Computed values

Task: estimate the DFT-HSE06 result for a (010) thin film of Cd4ZnS5 (cadmium zinc sulfide) (t_film ≈ 10 Å, surface ∥ parent {110}_cubic, outermost S → O).
Answer: theoretical smallest direct gap 2.055 eV

Q: What does HSEsol give for Pt substituting for Hf (4-fold site) in Hf3Si2 (space group P4/mbm) (1 in 24)?
A: The DOS within ~0.4 eV of EF is 0.485 states/eV per atom.

Task: estimate the DFT-r2SCAN result for Nb substituting for vanadium in VTi3C2P2 (space group P3m1, #156) (1 out of 4).
Answer: DOS within ~0.4 eV of EF 0.425 states/eV per atom

Q: What does DFT-r2SCAN give for the (010) surface plane of W2Ta2C3Si (space group C2/m, #12) (4.6 Å thick) (remark: doubtful: it includes the strain energy of another functional's geometry)?
A: The surface energy per unit area is 2.49 J/m2.

Q: What does DFT (LDA) give for a neutral Ni monovacancy (site 3 of 3) in intermetallic IrCo6Ni5 (space group Cmmm, #65) (calculated in a cell of 36 atoms)?
A: The DOS within ~0.4 eV of EF is 1.385 states/eV per atom, the spin polarization ratio near the Fermi energy is -48.20 %, the total magnetic moment per cell is 40.3 μB and the maximum atom-resolved spin moment is 1.640 μB.

Task: estimate the DFT-PBEsol result for Sb substituting for Ge (site 1 of 2) in ZrTiGe2O8 (space group Cmm2) (1 in 4).
Answer: total magnetic moment per cell 0.942 μB and maximum atom-resolved spin moment 0.297 μB

Q: What does DFT-HSE06 give for CoPd2PtNi8B4 (space group Cm)?
A: The theoretical VBM–CBM gap is 0.00 eV.

Task: estimate the DFT-r2SCAN result for Al2SnTe (aluminum tin telluride) (space group I-42d, #122).
Answer: theoretical VBM–CBM gap 1.39 eV

Task: estimate the PET-OMAD-S (machine-learned potential) result for a neutral In monovacancy (13-fold site) in intermetallic Y5Ir2In4 (space group Pbam, #55) (44-atom supercell, referenced to the pure elements).
Answer: formation enthalpy 2.09 eV

Q: What does mBEEF give for Al3GaN2SbAs (space group Cm, #8) (remark: doubtful: it includes the strain energy of another functional's geometry)?
A: The energy of mixing ΔE_mix (reference states: GaAl3N2Sb2 and GaAl3N2As2, both in space group Cmm2) is 38.32 meV/atom.

Q: What does DFT-r2SCAN give for CsKNaP (cesium potassium sodium phosphide) (space group P-3m1, #164)?
A: The volume per atom is 35.0 Å³ per atom.

Task: estimate the DFT (LDA) result for Mn2Ge (manganese germanide) (space group Fmmm, #69).
Answer: net magnetic moment μ 2.03 μ_B/atom

Q: What does DFT-r2SCAN give for a 2D slab of VMoSe2Te2 (space group Pm, #6) (1 monolayer) (remark: doubtful)?
A: The work function Φ is 5.66 eV.

Task: estimate the DFT-r2SCAN result for Cd3PbSe2Te2 (space group Amm2, #38).
Answer: hole effective mass (harmonic mean over directions) 0.683 m₀

Q: What does TM give for a neutral Se interstitial in Cd2HgSe3 (space group Cm) (30-atom cell, from the pure elements) (remark: doubtful: it includes the strain energy of another functional's geometry)?
A: The formation enthalpy is 1.04 eV.

Q: What does DFT-r2SCAN give for La2FeAlO6 (lanthanum iron aluminum oxide) (space group C2/m, #12) (remark: not the ground state)?
A: The maximum atom-resolved spin moment is 4.043 μB.